| Compound | Case | Method | Remark | ¹¹⁵In isotropic hyperfine coupling constant [MHz] | A_min(¹¹⁵In) (hyperfine principal value of smallest magnitude) [MHz] | Middle eigenvalue of the In-115 hyperfine matrix (ordered by magnitude) [MHz] | Principal value of A(¹¹⁵In) with the largest magnitude [MHz] |
|---|---|---|---|---|---|---|---|
| amorphous InGaZnO4 of low density (5.24 g/cm³) | In atom (neighbours O at 2.05, 2.08, 2.14, 2.15 and 2.18 Å; nearest metal Zn at 3.03 Å; 5.15 Å from the defect) at an O vacancy holding one H (charge 0; as H on metal; the missing O was bonded to 1 Ga and 2 Zn; nearest metals Ga at 1.7 Å, Zn at 1.8 Å, Zn at 1.8 Å, In at 3.1 Å and Zn at 3.5 Å) | r²SCAN | not checked against measurements; a learned potential made the glass; it may ionize in a larger cell; this method's Ga and In couplings were 30 to 70% too small in two measured radicals; the isotropic part lacks core polarization; this form is never the stable one in HSE06 | 116 | 113 | 114 | 122 |